Calculated properties

1. BaHfGe2O7 (C2): r²SCAN electron effective mass along a direction 22° from the reciprocal axis c* 0.41 m_0, electron effective mass at 8° from [10$\bar{1}$] 0.47 m_0, electron mass parallel to the b-axis 0.49 m_0